| Compound | Symmetry | Case | Method | Remark | Result |
|---|---|---|---|---|---|
| DyRhIn | P-62m | - | DFT-r2SCAN | - | shear modulus 32 GPa; Young's modulus 87 GPa |
| yttrium aluminum tungsten oxide (YAlWO₅) | Pbam | - | DFT-r2SCAN | - | volume 11 Å³ per atom |
| strontium tin oxide (SrSn₃O₄) | P-62c | (30-31) slab | DFT-r2SCAN | may be polar | surface energy 0.6 J/m² |
| tantalum niobium oxide (TaNb₂O₆) | P-42₁m | (1 1 0) slab | DFT-r2SCAN | - | surface energy 1.2 J/m² |
| PtCu8 | P-3m1 | - | DFT-r2SCAN | - | shear modulus 64 GPa; Young's modulus 172 GPa |
| scandium silicide (Sc₃Si₂) | P6₃mc | interstitial N atom | DFT-r2SCAN | - | binding energy of one added N atom 3.59 eV; volume that one added N atom takes up -1.9 Å³; change of the cell's net moment with one N atom added 0.00 μB |
| yttrium germanide (YGe₄) | P-3m1 | - | DFT-r2SCAN | - | shear modulus 50 GPa; Young's modulus 122 GPa |
| calcium indium telluride (Ca₃In₂Te₄) | P-3m1 | - | DFT-r2SCAN | - | formation energy -1.4 eV per atom |